Computed values

crystal	system	theory	remark	nuclear quadrupole coupling constant C_Q of ¹⁷O [MHz]
amorphous InGaZnO4 (a-InGaZnO4)	O atom (bonded to 1 Ga and 2 Zn; 3.47 Å from the defect) at an O vacancy holding two H (charge +2; as one H on metal and a hydroxyl; the missing O was bonded to 1 Ga and 3 Zn; nearest metals Zn at 1.8 Å, Zn at 1.9 Å, Zn at 2.7 Å, Ga at 3.1 Å and In at 3.4 Å)	LAK on r2SCAN geometries	such values missed their lab check; a learned potential made the glass	-3.00